Simulation summary

DFT (PBEsol) gives the (001) surface of orthorhombic Ca$_3$NAs (10.0 Å slab) a mean nearest-neighbor separation of 2.452 Å, an extent of the slab's atomic coordinates along the surface normal of 8.936 Å and a separation of the closest pair of atoms of 2.207 Å.

PET-OMat-S (machine-learned potential) predicts that L10 NiCu [P4/mmm] has a compression modulus of 178 GPa.

DFT (PBE) gives the (001) surface of C49 HfSi2 [Cmcm] (5.5 Å film) a work function of 4.45 eV. In the lab, HfSi2 (Cmcm) shows a work function of 4.51 eV (298 K).

DFT (PBEsol) gives the (001) surface of WMo2 [I4/mmm] (18.8 Å film) a mean nearest-neighbor separation of 2.676 Å, an extent of the slab's atomic coordinates along the surface normal of 16.98 Å and a separation of the closest pair of atoms of 2.623 Å.